Calculated properties

crystal	case	functional	B Bader charge, top atomic layer [e]	q_Bader(B), second atomic layer [e]	Bader charge of the B atom in the third atomic layer [e]	Bader charge of the B atom in the fourth atomic layer [e]	Bader atomic charge of B in layer 6 [e]
clean (110) surface of GaAs	neutral B atom on Ga's site, lateral cell area of 1.35 nm²	r²SCAN+rVV10	0.13	0.23	0.24	0.25	0.25